DFT results

Task: estimate the DFT-PBEsol result for Au [Im3̄m, no. 229].
Answer: mean magnitude of the group velocity on the Fermi surface 14.06 10⁵ m/s

Task: estimate the PET-OMAD-S (machine-learned potential) result for In₂GaAs₃ (indium gallium arsenide) [I4̄m2, no. 119].
Answer: V/N 26.4 A^3/atom

Q: What does optB88-vdW give for MoN (molybdenum nitride) [P6₃/mmc, no. 194]?
A: The density of states within about 0.2 eV of the Fermi energy is 0.383 states/eV per atom.

Task: estimate the DFT-PBEsol result for Ba₃Pb₂O₇ (barium lead oxide) [I4/mmm, no. 139] (remark: doubtful).
Answer: directionally averaged hole effective mass (harmonic mean) 1.057 m_e

Q: What does DFT-HSE06 give for a sheet of HfSSe (remark: doubtful)?
A: The valence band maximum below the vacuum level is 6.17 eV.

Task: estimate the DFT-r2SCAN result for Bi2FeAlO6 [C2/m] (remark: doubtful).
Answer: magnetic moment per atom 0.25 μB per atom

Q: What does optB88-vdW give for Cs₂MnFeS₄ (cesium manganese iron sulfide) [Imm2, no. 44] ((001) biaxial strain, ε = -3%) (remark: not the ground state)?
A: The magnetic moment per atom is 0.53 μB per atom.

Task: estimate the DFT-r2SCAN result for HfWSi₄ (hafnium tungsten silicide) [Cmmm, no. 65].
Answer: theoretical energy gap 0.00 eV

Q: What does r²SCAN+D3(BJ) give for HfNbSe₄ (hafnium niobium selenide) [P2/m, no. 10] (P = 2 GPa)?
A: The V/N is 22.2 A^3/atom.

Q: What does DFT-r2SCAN give for ordered MgSn₀.₅Si₀.₅N₂ [C2, no. 5] ((001) biaxial strain, ε = +3.6%)?
A: The directionally averaged hole effective mass (harmonic mean) is 4.847 m_e, the strain energy is 26.62 meV/atom and the half-trace of the in-plane stress tensor (compression negative) is 9.569 GPa.

Task: estimate the MACE-MPA-0 (machine-learned potential) result for the Ir-Co-Ni-Al compound IrCo₂NiAl₄ [Pmmm, no. 47] ((001) biaxial strain, ε = -0.75%).
Answer: strain energy 1.134 meV/atom and half-trace of the in-plane stress tensor (compression negative) -1.963 GPa

Task: estimate the DFT-HSE06 result for ordered CuCl₀.₅Br₀.₅ [P3m1, no. 156].
Answer: theoretical minimum vertical band gap 2.301 eV

Q: What does MACE-MPA-0 (machine-learned potential) give for ordered Mg₀.₂₅Cd₀.₅Zn₀.₂₅O [Pm, no. 6] (applied [100]–[010] shear of +3.6%)?
A: The strain energy is 1.502 meV/atom and the σ_shear is 0.926 GPa.

Q: What does DFT-PBEsol give for InScO₃ (indium scandium oxide) [P3m1, no. 156] ((112̄0) biaxial strain, ε = +1.2%) (remark: doubtful)?
A: The directionally averaged hole effective mass (harmonic mean) is 1.271 m_e.

Task: estimate the DFT (LDA) result for InGaAlP3 [Cm].
Answer: directionally averaged hole effective mass (harmonic mean) 0.239 m_e

Q: What does RPBE give for Ba2ZrTaO6 [P4/mmm]?
A: The density of states within about 0.2 eV of the Fermi energy is 0.200 states/eV per atom.

Task: estimate the DFT-PBEsol result for a two-dimensional crystal of MoS₂ (molybdenum sulfide) (under an in-plane biaxial strain of +1.6%).
Answer: minimum optical phonon frequency ω_min at the Γ point (imaginary modes negative) 281.2 cm-1

Task: estimate the DFT-PBE result for CuHgSBr [Pmma, no. 51] ((100) biaxial strain, ε = +1%) (remark: doubtful).
Answer: directionally averaged hole effective mass (harmonic mean) 1.076 m_e

Task: estimate the DFT-r2SCAN result for beta-quartz GeO₂ (remark: doubtful: it includes the strain energy of another functional's geometry).
Answer: ΔEf -1.66 eV per atom
When GeO2 (quartz type, P3121) is measured, the formation enthalpy is -131.7 kcal/mol.

Task: estimate the PET-OMat-S (machine-learned potential) result for NbWMo₂S₈ (niobium tungsten molybdenum sulfide) [P3m1, no. 156] (remark: doubtful: it includes the strain energy of another functional's geometry).
Answer: ΔEf -0.87 eV per atom

Task: estimate the DFT (LDA) result for ordered FeSe₀.₅Te₀.₅ [P4mm, no. 99] ((001) biaxial strain, ε = -3.6%).
Answer: V/N 17.7 A^3/atom

Task: estimate the DFT-r2SCAN result for GaAl₂P₂As [Imm2, no. 44].
Answer: ΔEf -0.63 eV per atom

Q: What does DFT-PBE give for a sheet of VS2 (+2% biaxial strain in its plane)?
A: The conduction band minimum below the vacuum level is 5.88 eV.

Task: estimate the DFT-PBE result for a two-dimensional crystal of VNbS₄ (vanadium niobium sulfide).
Answer: nearest-neighbor distance averaged over all atoms 2.408 Å, thickness t measured between outermost atomic centres 3.100 Å, length of lattice vector a 3.279 Å, b-axis lattice constant 5.663 Å and average of the 6 shortest interatomic distances from the V site 2.398 Å

Q: What does optB88-vdW give for low-temperature phase MnBi?
A: The magnetic moment per atom is 1.71 μB per atom.
Measurements on MnBi (P63/mmc) find a saturation moment per atom of 1.98 μB (low-temperature phase).

Task: estimate the RPBE result for Sr₂ZrSnO₆ (strontium zirconium tin oxide) [I4/m, no. 87] (remark: doubtful: it includes the strain energy of another functional's geometry).
Answer: ΔE relative to Amm2 -39.68 meV/atom

Task: estimate the DFT-PBE result for the Li-Pr-Tl compound LiPrTl₂ [R3̄m, no. 166] (ε_biax = -3.6% in the (101̄0) plane, all other strains zero).
Answer: magnetic moment per atom 0.00 μB per atom

Q: What does DFT-r2SCAN give for WTi₃O₈ (tungsten titanium oxide) [C2/m, no. 12] ((001) biaxial strain, ε = -1%)?
A: The longest center-to-vertex distance in the W coordination polyhedron is 1.971 Å and the strain along the (001) plane normal is 1.341 %.

Task: estimate the DFT-PBEsol result for Hf₃C₂ (hafnium carbide) [P6₃/mmc, no. 194].
Answer: V/N 14.9 A^3/atom

Q: What does optB88-vdW give for ordered W₀.₂₅Mo₀.₇₅Te₂ [Imm2, no. 44] (P = 4.5 GPa) (remark: doubtful)?
A: The electron effective mass is 0.49 m_e.

Q: What does DFT-PBEsol give for Na6S5O [P31m]?
A: The V/N is 20.8 A^3/atom.

Task: estimate the MACE-MPA-0 (machine-learned potential) result for Co3Pt2Cu3 [P-4m2].
Answer: V/N 12.7 A^3/atom